formula  symmetry  method  volume [Å³ per atom]
NiPt  No. 187  EAM (force field)  13